DFT results

According to r2SCAN meta-GGA, Ba2MgRh2 [Immm] has a per-atom electron population of the occupied Ba(5p) states of 6.0, a barycentre of the filled part of the Ba 5p band referenced to the Fermi energy of -13.59 eV, a per-atom electron population of the occupied Rh(4d) states of 9.0 and a barycentre of the filled part of the Rh 4d band referenced to the Fermi energy of -1.62 eV.
At the r2SCAN meta-GGA level, AuCs3Ge4 [Pmmn] shows a me* of 0.68 m₀.